formula  space group  theory  result
CFe2Ge2Sc2  C2/m  r2SCAN + SOC  MAE per unit volume 0.46 MJ/m³; E_MCA 0.15 meV per magnetic atom
MnRh2Zn intermetallic  P4/mmm  r2SCAN + SOC  MAE per unit volume 0.59 MJ/m³; E_MCA 0.20 meV per magnetic atom
FeNi5Pd6 intermetallic  P2/m  r2SCAN + SOC  MAE per unit volume 0.14 MJ/m³; E_MCA 0.023 meV per magnetic atom; μ₀H_a 0.50 T; κ (magnetic hardness) 0.59; theoretical maximum energy product 103 kJ/m³
YCo5P2 (yttrium cobalt phosphide)  Immm  r2SCAN + SOC  MAE per unit volume 0.48 MJ/m³; E_MCA 0.075 meV per magnetic atom